Calculated properties

When a germanium–vacancy defect pair (Ge$_\text{Y}$–V$_\text{Y}$) in cubic yttria (Ia-3, cubic) (lowest-energy state along the hop path) is calculated with r2SCAN (remark: a rival form or path lies close; not checked against measurements), the lowest eigenvalue of the elastic dipole tensor in charge state -2, with the Fermi level at the VBM (positive for lattice expansion) is -7.6 eV, the middle principal elastic dipole moment at charge -2, Fermi level at VBM (sign convention: positive expands the crystal) is -3.7 eV and the maximum eigenvalue of the elastic dipole tensor P$_{ij}$ for q = -2 and E$_F$ = E$_{VBM}$ (positive = expansive) is -0.1 eV.
We ran DD-r²SCAN on the tungsten interstitial in α-aluminum oxide (R-3c, rhombohedral) (ground-state configuration in each charge state) (remark: the supercell may bias an open shell's anisotropy; not checked against measurements) and found that its lowest eigenvalue of the elastic dipole tensor in charge state +1, with the Fermi level at the VBM (positive for lattice expansion) is 28.4 eV, its middle principal elastic dipole moment at charge +1, Fermi level at VBM (sign convention: positive expands the crystal) is 31.3 eV and its maximum eigenvalue of the elastic dipole tensor P$_{ij}$ for q = +1 and E$_F$ = E$_{VBM}$ (positive = expansive) is 39.7 eV.
When a vacancy of N in wurtzite GaN (P63mc) (in its lowest form at each charge) is calculated with DD-r²SCAN (remark: not checked against measurements), the lowest eigenvalue of the elastic dipole tensor in charge state +3, with the Fermi level at the VBM (positive for lattice expansion) is 8.2 eV, the middle principal elastic dipole moment at charge +3, Fermi level at VBM (sign convention: positive expands the crystal) is 19.1 eV and the maximum eigenvalue of the elastic dipole tensor P$_{ij}$ for q = +3 and E$_F$ = E$_{VBM}$ (positive = expansive) is 19.1 eV.
When a beryllium-on-hafnium substitution in monoclinic hafnia (P2$_1$/c, monoclinic) (ground-state configuration in each charge state) is calculated with HSE06 (remark: not checked against measurements), the lowest eigenvalue of the elastic dipole tensor in charge state -2, with the Fermi level at the VBM (positive for lattice expansion) is -1.8 eV, the middle principal elastic dipole moment at charge -2, Fermi level at VBM (sign convention: positive expands the crystal) is 2.1 eV and the maximum eigenvalue of the elastic dipole tensor P$_{ij}$ for q = -2 and E$_F$ = E$_{VBM}$ (positive = expansive) is 11.1 eV.
We ran DD-r²SCAN on a boron–vacancy defect pair (B$_\text{Mg}$–V$_\text{Mg}$) in magnesia (MgO) (Fm-3m, cubic) (ground-state configuration in each charge state) (remark: the supercell may bias an open shell's anisotropy; not checked against measurements) and found that its lowest eigenvalue of the elastic dipole tensor in charge state 0 (positive for lattice expansion) is -2.8 eV, its intermediate eigenvalue of the elastic dipole tensor in charge state 0 (positive for lattice expansion) is 0.0 eV and its largest principal value of the elastic dipole tensor in charge state 0 (positive for lattice expansion) is 7.4 eV.
We ran r2SCAN on Pd on Si's site in beta-Si3N4 (P63/m) (in its lowest form at each charge) (remark: the spin is unsure; the supercell may bias an open shell's anisotropy; not checked against measurements) and found that its lowest eigenvalue of the elastic dipole tensor in charge state 0 (positive for lattice expansion) is 5.3 eV, its intermediate eigenvalue of the elastic dipole tensor in charge state 0 (positive for lattice expansion) is 14.3 eV and its largest principal value of the elastic dipole tensor in charge state 0 (positive for lattice expansion) is 20.0 eV.
When a gallium–vacancy defect pair (Ga$_\text{Al}$–V$_\text{N}$) in 2H-aluminum nitride (ground-state configuration in each charge state) is calculated with HSE06 (remark: not checked against measurements), the lowest eigenvalue of the elastic dipole tensor in charge state -1, with the Fermi level at the VBM (positive for lattice expansion) is -1.7 eV, the middle principal elastic dipole moment at charge -1, Fermi level at VBM (sign convention: positive expands the crystal) is 0.2 eV and the maximum eigenvalue of the elastic dipole tensor P$_{ij}$ for q = -1 and E$_F$ = E$_{VBM}$ (positive = expansive) is 10.8 eV.
When a sulfur–vacancy defect pair (S$_\text{O}$–V$_\text{O}$) in m-zirconium dioxide (lowest-energy state along the hop path) is calculated with r2SCAN (remark: a rival form or path lies close; not checked against measurements), the lowest eigenvalue of the elastic dipole tensor in charge state +2, with the Fermi level at the VBM (positive for lattice expansion) is 6.9 eV, the middle principal elastic dipole moment at charge +2, Fermi level at VBM (sign convention: positive expands the crystal) is 11.1 eV and the maximum eigenvalue of the elastic dipole tensor P$_{ij}$ for q = +2 and E$_F$ = E$_{VBM}$ (positive = expansive) is 15.7 eV.
When an arsenic-vacancy complex (As$_\text{Si}$–V$_\text{Si}$) in diamond cubic silicon (Fd-3m, cubic) (lowest-energy state along the hop path) is calculated with PBEsol (remark: the same calculation in r2SCAN missed its lab check), the lowest eigenvalue of the elastic dipole tensor in charge state -1, with the Fermi level at the VBM (positive for lattice expansion) is -14.4 eV, the middle principal elastic dipole moment at charge -1, Fermi level at VBM (sign convention: positive expands the crystal) is -14.4 eV and the maximum eigenvalue of the elastic dipole tensor P$_{ij}$ for q = -1 and E$_F$ = E$_{VBM}$ (positive = expansive) is -4.8 eV.
We ran HSE06 on N on O's site next to a vacancy of O in HfZrO4 (Pc) (an ordered alloy, in its lowest form at each charge) (remark: not checked against measurements) and found that its lowest eigenvalue of the elastic dipole tensor in charge state -1, with the Fermi level at the VBM (positive for lattice expansion) is -1.7 eV, its middle principal elastic dipole moment at charge -1, Fermi level at VBM (sign convention: positive expands the crystal) is 0.1 eV and its maximum eigenvalue of the elastic dipole tensor P$_{ij}$ for q = -1 and E$_F$ = E$_{VBM}$ (positive = expansive) is 4.4 eV.
We ran r2SCAN on a phosphorus-on-silicon substitution in zircon-type hafnium orthosilicate (ground-state configuration in each charge state) (remark: not checked against measurements) and found that its lowest eigenvalue of the elastic dipole tensor in charge state -1, with the Fermi level at the VBM (positive for lattice expansion) is 4.7 eV, its middle principal elastic dipole moment at charge -1, Fermi level at VBM (sign convention: positive expands the crystal) is 5.6 eV and its maximum eigenvalue of the elastic dipole tensor P$_{ij}$ for q = -1 and E$_F$ = E$_{VBM}$ (positive = expansive) is 13.7 eV.
We ran r2SCAN on a hafnium-on-indium substitution in cubic indium(III) oxide (ground-state configuration in each charge state) (remark: not checked against measurements) and found that its lowest eigenvalue of the elastic dipole tensor in charge state +1, with the Fermi level at the VBM (positive for lattice expansion) is -1.7 eV, its middle principal elastic dipole moment at charge +1, Fermi level at VBM (sign convention: positive expands the crystal) is -1.2 eV and its maximum eigenvalue of the elastic dipole tensor P$_{ij}$ for q = +1 and E$_F$ = E$_{VBM}$ (positive = expansive) is -0.8 eV.
We ran DD-r²SCAN on a magnesium-on-gallium substitution in monoclinic gallium(III) oxide (ground-state configuration in each charge state) (remark: not checked against measurements) and found that its lowest eigenvalue of the elastic dipole tensor in charge state -1, with the Fermi level at the VBM (positive for lattice expansion) is 2.8 eV, its middle principal elastic dipole moment at charge -1, Fermi level at VBM (sign convention: positive expands the crystal) is 3.8 eV and its maximum eigenvalue of the elastic dipole tensor P$_{ij}$ for q = -1 and E$_F$ = E$_{VBM}$ (positive = expansive) is 4.5 eV.
When a phosphorus–phosphorus defect pair (P$_\text{C}$–P$_\text{Si}$) in 4H-silicon carbide (P6$_3$mc, hexagonal) (ground-state configuration in each charge state) is calculated with r2SCAN (remark: the pair may not be bound; not checked against measurements), the lowest eigenvalue of the elastic dipole tensor in charge state +2, with the Fermi level at the VBM (positive for lattice expansion) is 8.0 eV, the middle principal elastic dipole moment at charge +2, Fermi level at VBM (sign convention: positive expands the crystal) is 16.4 eV and the maximum eigenvalue of the elastic dipole tensor P$_{ij}$ for q = +2 and E$_F$ = E$_{VBM}$ (positive = expansive) is 17.2 eV.
When the boron interstitial in α-quartz germania (lowest-energy state along the hop path) is calculated with HSE06 (remark: not checked against measurements), the lowest eigenvalue of the elastic dipole tensor in charge state +1, with the Fermi level at the VBM (positive for lattice expansion) is -3.4 eV, the middle principal elastic dipole moment at charge +1, Fermi level at VBM (sign convention: positive expands the crystal) is 0.1 eV and the maximum eigenvalue of the elastic dipole tensor P$_{ij}$ for q = +1 and E$_F$ = E$_{VBM}$ (positive = expansive) is 8.6 eV.
We ran DD-r²SCAN on a substitutional manganese atom in carbon (C) (Fd-3m, cubic) (ground-state configuration in each charge state) and found that its lowest eigenvalue of the elastic dipole tensor in charge state 0 (positive for lattice expansion) is 24.0 eV, its intermediate eigenvalue of the elastic dipole tensor in charge state 0 (positive for lattice expansion) is 24.0 eV and its largest principal value of the elastic dipole tensor in charge state 0 (positive for lattice expansion) is 29.3 eV.
When a fluorine–oxygen defect pair (F$_\text{i}$–O$_\text{i}$) in zinc-blende Si$_{0.5}$Ge$_{0.5}$ (alloy with ordered site occupancies, energetically preferred defect structure taken separately for each charge) is calculated with r2SCAN (remark: not checked against measurements), the lowest eigenvalue of the elastic dipole tensor in charge state -1, with the Fermi level at the VBM (positive for lattice expansion) is 2.4 eV, the middle principal elastic dipole moment at charge -1, Fermi level at VBM (sign convention: positive expands the crystal) is 4.6 eV and the maximum eigenvalue of the elastic dipole tensor P$_{ij}$ for q = -1 and E$_F$ = E$_{VBM}$ (positive = expansive) is 17.5 eV.
We ran r2SCAN on a lithium–vacancy defect pair (Li$_\text{Zn}$–V$_\text{O}$) in B4 zinc(II) oxide (ground-state configuration in each charge state) (remark: not checked against measurements) and found that its lowest eigenvalue of the elastic dipole tensor in charge state -1, with the Fermi level at the VBM (positive for lattice expansion) is -12.2 eV, its middle principal elastic dipole moment at charge -1, Fermi level at VBM (sign convention: positive expands the crystal) is -11.9 eV and its maximum eigenvalue of the elastic dipole tensor P$_{ij}$ for q = -1 and E$_F$ = E$_{VBM}$ (positive = expansive) is -7.8 eV.
When a vacancy of S in zinc-blende ZnS (F-43m) (in its lowest form at each charge) is calculated with DD-r²SCAN (remark: not checked against measurements), the lowest eigenvalue of the elastic dipole tensor in charge state -1, with the Fermi level at the VBM (positive for lattice expansion) is -13.6 eV, the middle principal elastic dipole moment at charge -1, Fermi level at VBM (sign convention: positive expands the crystal) is -13.6 eV and the maximum eigenvalue of the elastic dipole tensor P$_{ij}$ for q = -1 and E$_F$ = E$_{VBM}$ (positive = expansive) is -8.4 eV.
We ran HSE06 on the copper interstitial in alpha-quartz silicon dioxide (ground-state configuration in each charge state) (remark: not checked against measurements) and found that its lowest eigenvalue of the elastic dipole tensor in charge state +1, with the Fermi level at the VBM (positive for lattice expansion) is 0.8 eV, its middle principal elastic dipole moment at charge +1, Fermi level at VBM (sign convention: positive expands the crystal) is 1.1 eV and its maximum eigenvalue of the elastic dipole tensor P$_{ij}$ for q = +1 and E$_F$ = E$_{VBM}$ (positive = expansive) is 3.9 eV.
We ran r2SCAN on a rhenium–vacancy defect pair (Re$_\text{Co}$–V$_\text{Co}$) in fluorite-type cobalt disilicide (Fm-3m, cubic) (lowest-energy state along the hop path) (remark: not checked against measurements) and found that its P$_{min}$, lowest principal value of the elastic dipole tensor P$_{ij}$ (P > 0 for expansion) is -0.7 eV, its intermediate eigenvalue of the elastic dipole tensor (positive for lattice expansion) is 5.0 eV and its largest principal value of the elastic dipole tensor (positive for lattice expansion) is 9.1 eV.
We ran RPBE on a titanium-on-molybdenum substitution in C11b molybdenum disilicide (remark: not checked against measurements) and found that its P$_{min}$, lowest principal value of the elastic dipole tensor P$_{ij}$ (P > 0 for expansion) is 0.2 eV, its intermediate eigenvalue of the elastic dipole tensor (positive for lattice expansion) is 0.2 eV and its largest principal value of the elastic dipole tensor (positive for lattice expansion) is 6.2 eV.